1. amorphous gallium-zinc oxide (2:1 Ga:Zn), Ga atom (neighbours O at 1.90, 1.91, 1.98 and 1.98 Å; H at 1.59 Å; nearest metal Ga at 2.89 Å; 1.59 Å from the defect) at interstitial H (charge -1; as H on metal; nearest metals Ga at 1.6 Å, Ga at 2.5 Å, Zn at 2.6 Å, Ga at 2.9 Å and Ga at 3.1 Å): LAK ΔSCF on r2SCAN geometries (remark: not checked against measurements; a learned potential made the glass; usually not the lowest form at this charge; without the cell's charged background, about 0.2 eV higher per unit of positive charge) core-level Ga 2p binding-energy shift (relative to its element's mean in the defect-free film) -0.76 eV
2. aqueous oxidation of the Si-Ge bond of Si(OH)-Ge at a corner of a ten-atom cage cut from silicon and capped with H, as on a (111) face, with Si elsewhere (a cluster model of SiGe) by H2O2, reactants plus 3 explicit H2O, etchant conc. 1 M, multistep oxidative route: LC-ωPBE-D3(BJ)/SMD//B3LYP-D4 (remark: this method missed its lab check) Gibbs energy of the reactant complex relative to the separated reactants (25 °C) 17.8 kJ/mol, Gibbs energy of the first intermediate relative to the separated reactants (adduct, 25 °C) 86.4 kJ/mol, Gibbs energy of the second transition state relative to the separated reactants (H transfer, 25 °C) 91.1 kJ/mol, Gibbs energy of the second intermediate relative to the separated reactants (adduct, 25 °C) 82.8 kJ/mol, Gibbs energy of the third transition state relative to the separated reactants (Ge-O forms, Si-Ge breaks, O-O breaks and 3 H transfers, 25 °C) 114.7 kJ/mol, Gibbs energy of the product complex relative to the separated reactants (25 °C) -408.5 kJ/mol
3. (CH3)3CNH2* → CH3C(CH2)(CH3)NH2* + H* on Ru(0001) precovered with 2.0 CH2CHCHCH2/nm², cell cross-section 1.02 nm^2: harmonic transition-state theory on optB88-vdW//rev-vdW-DF2 (remark: the same calculation in rev-vdW-DF2 missed its lab check on clean surfaces' barriers; may be too fast, as any rise to the separated fragments isn't counted) log10 of the forward rate constant in s⁻¹ (200 °C) 4.2, log10 of the forward rate constant in s⁻¹ (300 °C) 5.6, log10 of the forward rate constant in s⁻¹ (400 °C) 6.7
4. α-cristobalite SiO2(101) with 4.9 single silanols per nm², reaction O-Si(OEt)3* + NH2 → O-Si(OEt)2(OCHMe)* + NH3 (hydrogen abstraction by a radical; following O-H* + Si(OEt)4 → O-Si(OEt)3* + EtOH; the grafted Si is bonded to one O of the surface), 1.63 nm² cell: r2SCAN+rVV10 zero-point correction to the activation barrier (from the adsorbed state) -0.06 eV, zero-point correction to the transition-state energy (relative to the separated reactants) -0.03 eV, zero-point correction to the reaction energy (from the separated reactants to the separated products) 0.02 eV
5. an In vacancy with added H near the interface of amorphous HfO2 on amorphous In2O3, 0.8 Å into the amorphous In2O3 from interface 1: r²SCAN (remark: one site in one model; the glass itself may hold the carrier; involves a charge at which the stack's own anions bond to each other; the same calculation in HSE06 missed its lab check) transition level above valence band of amorphous In2O3 (+2/-1) 0.45 eV, transition level above valence band of amorphous In2O3 (+2/-2) 0.47 eV
6. alpha-Al2O3, Ca dopant on an Al site neighboring a Ge dopant on an Al site, charge +2, spin 1, about C1 symmetry, nucleus: O with 3 Al at 1.86 to 1.93 Å and 1 Ca at 2.14 Å, 2.14 Å from the atom with the most spin: HSE principal ¹⁷O hyperfine value (smallest in size) 0.06 MHz, principal ¹⁷O hyperfine value (middle in size) 0.28 MHz, principal ¹⁷O hyperfine value (largest in size) -98.4 MHz, core-polarization part of the isotropic ¹⁷O hyperfine coupling 27.3 MHz
7. initially bare Mo(110), then modified (added Cl: 7.2 per nm²), recoil ejection of MoCl2 from the surface, kick along the outward normal to the group MoCl2 as a whole with ligands that it shared with its neighbours, which has 10 Mo-Mo and 4 Cl-Mo bonds to the surface and whose Mo lies 1.90 Å below the highest atom, 0.84 nm² cell at 0 K: r2SCAN+rVV10 on r2SCAN geometries (remark: the same calculation in r2SCAN missed its lab check on differences between elements' cohesive energies) frozen-atom removal energy (to take neutral MoCl2 far away with every atom frozen) 11.04 eV
8. Si-O bond-breaking step in wet etching of low-k OSG (modeled by the Si(CH3)3-OSiH3 cluster) by H3PO4 plus H3O⁺ in water, explicit solvation by 3 extra waters, 1 molar etchant in preassociated form, direct channel, not via an adduct: ωB97M-V/C-PCM//B3LYP-D4 (remark: this method missed its lab check; the change with temperature is unreliable) log10 of the Eyring rate per bond in s⁻¹ (80 °C, 1 mol/L of preassociated etchant) -3.3, log10 of the Eyring rate per bond in s⁻¹ (160 °C, 1 mol/L of preassociated etchant) -2.1